Calculated properties

## CaPdSi (P2$_{1}$/c, monoclinic)
r2SCAN results
rms vibrational amplitude of Si in the a direction at 298 K: 0.101 Å
rms vibrational amplitude of Si in the b direction at 298 K: 0.096 Å
root-mean-square displacement of silicon along the c axis at 298 K: 0.083 Å